Crystal, Space group, Case, Theory, Remark, Result
Ir2B3, "P6_3/mmc, No. 194", "(10-10) face, 8.0 Å thick film", HSE12, -, vacuum work function 5.3 eV
Hf3ZrPd2, "P4mm, No. 99", "(110) face, 9.3 Å thick film", r²SCAN, -, "near-Fermi-level density of states (DOS, window half-width ≈ 0.2 eV) 0.700 states/eV per atom"
InAl5As3Sb3, "P3m1, No. 156", "neutral Al on the Sb site (site 1 of 3), 36-atom supercell, elemental reference states", PBEsol, -, E_form 2.4 eV
ScPd6Sb, "P4/mmm, No. 123", -, SOGGA, -, cell volume per atom 15 Å³/atom
BeCdSSe, "P3m1, No. 156", -, PBEsol, -, calculated lowest direct bandgap 1.027 eV
WMoS3Se, -, sheet, LDA, doubtful, CBM depth below vacuum 4.1 eV
Sc2TiZn3, "P4/mmm, No. 123", "(110) face, 6.9 Å thick film", GAM, -, "near-Fermi-level density of states (DOS, window half-width ≈ 0.2 eV) 1.249 states/eV per atom"
CaCu2GeS4, "I-42m, No. 121", -, PBEsol, -, Debye temperature derived from elastic moduli 249.8 K
MgRh4Zn2Ge, "P4/mmm, No. 123", "neutral Zn on the Rh site, simulation box of 32 atoms", HSE06, -, "near-Fermi-level density of states (DOS, window half-width ≈ 0.4 eV) 0.161 states/eV per atom"
Ca3RhCu, "Pmmn, No. 59", "(001) face, 19.4 Å thick film", PBEsol, doubtful, "near-Fermi-level density of states (DOS, window half-width ≈ 0.2 eV) 0.494 states/eV per atom"
Mg2ZnNiO4, "Pm, No. 6", -, HSE06, -, maximum local spin moment 1.723 μB
Ba4Au3, "R-3m, No. 166", -, r²SCAN, -, a 5.621 Å; c 27.88 Å; ρ 7.446 g/cm³; average nearest-neighbor distance ⟨dNN⟩ 3.399 Å; minimum interatomic distance 3.385 Å